Q: What does one-shot HSE06 on r²SCAN+rVV10 orbitals and geometries give for an unsupported (001) nanosheet comprising 6 cationic layers of orthorhombic Pca21-Hf₀.₅Zr₀.₅O₂ (polar axis c, Hf and Zr in alternate planes, with 1 H2O taken up on each face per 26 Å² cell, faces named by its polarization as cut) (remark: not checked against measurements; the film left that phase as it relaxed, and what it became depends on the search; sensitive to the arrangement of H; the k-mesh can miss a band edge)?
A: The electron affinity (polarization's positive face) is 1.75 eV and the electron affinity (polarization's negative face) is 2.15 eV.